| Formula | Symmetry | Functional | net magnetization [Bohr magnetons per atom] |
|---|---|---|---|
| CsVW₂S₆ (cesium vanadium tungsten sulfide) | P6̄2m, no. 189 | r²SCAN+rVV10 | 0.0 |